Computed values

Q: What does r2SCANh give for Hg8O16VZn7 [C2/m, No. 12]?
A: The volume is 13.3 Å³ per atom.

Q: What does HSE06 give for BaPr2ZnO5 [I4/mcm]?
A: The volume is 15.0 Å³ per atom.

Task: estimate the PBE0 result for CeO32Zr15 [P1, No. 1].
Answer: volume 11.9 Å³ per atom

Q: What does r2SCAN+U give for CaCoTi(PO4)3 [R3c]?
A: The volume is 12.7 Å³ per atom.

Task: estimate the r2SCAN result for C35Hf12STi24 [Pmmm, No. 47] (no spin).
Answer: volume 11.1 Å³ per atom

Q: What does r2SCAN give for NW2 [P6_3/mmc, No. 194]?
A: The volume is 12.1 Å³ per atom.

Task: estimate the r2SCAN+rVV10 result for Ag3Bi2Cs3 [R-3m, No. 166].
Answer: volume 37.3 Å³ per atom

Q: What does r2SCAN give for In2O5Ti [Pnma, No. 62]?
A: The volume is 11.9 Å³ per atom.

Q: What does r2SCAN give for CdIn2N4Si [I-42m, No. 121]?
A: The volume is 13.6 Å³ per atom.

Task: estimate the r2SCAN result for Ni7Sn [P-6m2, No. 187].
Answer: volume 11.6 Å³ per atom

Q: What does HSE06 give for layered perovskite MoO4Sr2 [I4/mmm, No. 139]?
A: The volume is 14.1 Å³ per atom.

Task: estimate the HSE06 result for AlGeTe [R-3m, No. 166].
Answer: volume 29.9 Å³ per atom